DFT results

[r2SCAN+rVV10] nickel indium nitride Ni6In2N [Fm-3m], (111) face, t_film = 17.3 Å: surface energy = 1.63 J/m²
[r2SCAN+SOC] SrCuAs [P-6m2], (11-20) surface, 10.4 Å film: surface energy = 0.95 J/m²
[PBEsol] lanthanum yttrium oxide (LaYO3) [P6/mmm], (10-11) face, t_film = 8.1 Å: surface energy = 0.74 J/m²
[HSE06] Tl2MnSnCl6 [R-3], (10-10) surface, 8.6 Å film (remark: not the ground state; doubtful: it includes the strain energy of another functional's geometry): surface energy = 0.06 J/m²
[LDA] silver cadmium aluminum oxide AgCd2AlO4 [I-42m], (100) face, t_film = 7.6 Å (remark: doubtful: it includes the strain energy of another functional's geometry): surface energy = 1.40 J/m²
[optB88-vdW] HfCu2 [P6/mmm], (11-20) surface, 10.6 Å film (remark: doubtful: it includes the strain energy of another functional's geometry): surface energy = 2.09 J/m²
[HSE06] rhombohedral trinickel diselenide, (10-10) face, t_film = 5.1 Å (remark: doubtful: it includes the strain energy of another functional's geometry): surface energy = 0.80 J/m²
[PET-OMAD-S (machine-learned potential)] La-Ir-Al compound LaIrAl [Pnma], (010) face, t_film = 8.5 Å: surface energy = 1.17 J/m²
[r2SCAN] strontium ruthenium phosphide SrRuP [P4/nmm], (100) face, t_film = 6.0 Å: surface energy = 1.22 J/m²
[MACE-MPA-0 (machine-learned potential)] Ni7Al3 [C2/m], (010) surface, 7.3 Å film: surface energy = 2.36 J/m²
[PBEsol] Ag-Zn-In compound Ag2ZnIn [I4/mmm], (100) face, t_film = 4.1 Å: surface energy = 0.86 J/m²
[r2SCAN] Ti5Mn4Cu [P4/mmm], (110) surface, 8.4 Å film (remark: doubtful): surface energy = 1.90 J/m²
[HSE06] Pt6Ag5 [C2/m], (100) surface, 7.4 Å film (remark: doubtful: it includes the strain energy of another functional's geometry): surface energy = 1.68 J/m²
[PET-OMat-S (machine-learned potential)] Al5P3As2 [Cm], (010) surface, 7.8 Å film: surface energy = 0.80 J/m²
[r2SCAN+rVV10] sodium tetraiodoaluminate (NaAlI4) [I-4], (100) face, t_film = 10.7 Å (remark: doubtful: it includes the strain energy of another functional's geometry): surface energy = 0.08 J/m²
[PET-OMAD-S (machine-learned potential)] rubidium gold sulfide RbAuS2 [Cmcm], (100) face, t_film = 14.2 Å: surface energy = 0.17 J/m²
[rMS-RPBEl] Ca-Ag-In compound Ca2Ag3In2 [C2/m], (100) face, t_film = 15.3 Å (remark: doubtful: it includes the strain energy of another functional's geometry): surface energy = 0.62 J/m²
[SevenNet-l3i5 (machine-learned potential)] Ba7Sb4O [C2/m], (001) surface, 9.7 Å film: surface energy = 0.22 J/m²
[PBEsol] scandium vanadium boride ScV2B6 [P6/mmm], (10-10) face, t_film = 9.1 Å: surface energy = 4.29 J/m²
[PET-MAD-S 1.6 (machine-learned potential)] PtAgBi6 [R-3], (11-20) surface, 3.5 Å film: surface energy = 0.44 J/m²
[PET-OMAD-S (machine-learned potential)] Au2CuIn [I4/mmm], (100) surface, 8.3 Å film: surface energy = 0.97 J/m²
[r2SCAN+SOC] Y6SiTe3S2 [C2/m], (010) surface, 12.2 Å film (remark: doubtful: it includes the strain energy of another functional's geometry): surface energy = 0.88 J/m²
[HSE12] Pd4In3Al [P4/mmm], (110) surface, 8.9 Å film (remark: doubtful: it includes the strain energy of another functional's geometry): surface energy = 1.02 J/m²
[HSE06] Ti2Nb5Mo [I4/mmm], (100) surface, 11.4 Å film (remark: doubtful: it includes the strain energy of another functional's geometry): surface energy = 2.19 J/m²